Computed values

At the r²SCAN+rVV10 level, B2NP (Cm) (+2.4% uniaxial strain along [001], other dimensions held) shows a calculated band-gap energy of 0.00 eV.
According to DFT-LDA, Y<sub>2</sub>TlGaO<sub>6</sub> (R3, no. 146) has a calculated band-gap energy of 1.55 eV.
At the DFT-LDA level, NaAgGa<sub>8</sub> (C2/m, no. 12) shows a calculated band-gap energy of 0.00 eV.
According to revTPSS, lead zirconate titanate 50/50 (Pmm2, no. 25) (P = 5 GPa) has a calculated band-gap energy of 2.36 eV.